Within HSE06, TlTeS (P1, No. 1) (biaxial ε∥ = +2.25%, (001) plane) is found to have a computed band gap of 1.7 eV. YAu2Al2 (I4/mmm, No. 139) was studied in PET-MAD-S 1.6 (machine-learned potential), where its formation energy equals -0.8 eV/atom. Within PBEsol, Ba3MgO4 (R-3c, No. 167) is found to have a static dielectric constant of 36. Mg2LaZn2 (I4/mmm) (-3% biaxial strain in the (110) plane) was studied in r2SCAN+SOC (remark: doubtful), where its energy relative to the unstrained cell equals 13.62 meV/atom. Within PET-OMat-S (machine-learned potential), CaMgSb (I4/mmm) is found to have a volume of 27 Å³/atom. Within PBEsol, Mg3Se2Te (Imm2, No. 44) is found to have an electron effective mass of 0.18 m_e. Within r2SCAN, In2GaAl2As5 (R3m, No. 160) is found to have a hole mass (harmonic mean over directions) of 0.143 m_e. Ir6Al2B (Fm-3m, No. 225) was studied in PBEsol, where its Poisson's ratio (Hill average) equals 0.301, its longitudinal speed of sound in a polycrystal equals 5.318 km/s, its transverse speed of sound in a polycrystal equals 2.839 km/s and its elastic Debye temperature equals 397.3 K. Within PBEsol, Cr6O (P-31m, No. 162) is found to have a bulk modulus of 272 GPa. Within PET-MAD-S 1.6+D3(BJ) (machine-learned potential), AlGa3P4 (P3m1, No. 156) (strained +3.6% in shear between [0001] and [1-100]) is found to have a lowest optical phonon at the zone centre (negative if imaginary) of 66.20 cm⁻¹. Cd3SSeTe (P3m1) was studied in B1WC, where its computed band gap equals 0.9 eV. TaNbMoNi (F-43m, No. 216) (same cell size and shape as TaNbMoRh) was studied in PBEsol+SOC, where its density of states within about 0.2 eV of the Fermi level equals 1.161 states/eV per atom and its largest spin moment on one atom equals 0.000 μB. Experimentally, unstrained SnO2 (rutile, P42/mnm) has a band gap of 3.7 eV (0 K). rutile SnO2 (P42/mnm) (-1% uniaxial strain along [001]) was studied in DD-RSH-CAM, where its computed band gap equals 4.1 eV. Ga2AlN2Sb (Cm, No. 8) was studied in r2SCAN, where its density of states within about 0.2 eV of the Fermi level equals 0.195 states/eV per atom. RhPt3 (Pmmm) was studied in vdW-DF-C09, where its density of states within about 0.2 eV of the Fermi level equals 1.842 states/eV per atom. TiPdGe (P-62m, No. 189) (biaxial ε∥ = +3.6%, (0001) plane) was studied in r2SCAN, where its computed band gap equals 0.0 eV. La8AgAuAl2 (I4/mmm, No. 139) was studied in TM, where its volume equals 29 Å³/atom. Ca10CuAg (I4/mmm, No. 139) (biaxial ε∥ = +1.2%, (110) plane) was studied in HISS, where its density of states within about 0.4 eV of the Fermi level equals 0.789 states/eV per atom, its energy relative to the unstrained cell equals 1.652 meV/atom and its mean in-plane stress, positive in tension equals 0.518 GPa. Al5N4 (R-3m, No. 166) was studied in r2SCAN+D3(BJ) (remark: without LO-TO splitting), where its highest zone-center phonon equals 846 cm-1. In experiments on PtSe2 (1T, P-3m1), the band gap is 0.62 eV (film, bilayer, scanning tunneling spectroscopy). Within r2SCAN0, platinum diselenide (PtSe2) (Fd-3m, No. 227) (same cell size and shape as PtS2) is found to have a computed band gap of 1.5 eV. Within LDA, HfZrN2 (P4/mmm) is found to have a volume of 11 Å³/atom. TlMgInCl6 (P312, No. 149) was studied in optB88-vdW, where its computed smallest direct gap equals 3.033 eV. Within HSE12s+SOC, SrCaCu2Si2 (P4mm, No. 99) (same cell size and shape as SrCaIr2Si2) is found to have a computed band gap of 0.0 eV. Within SCAN, NaAlSnTe2Se2 (C2, No. 5) is found to have a formation energy of -0.7 eV/atom.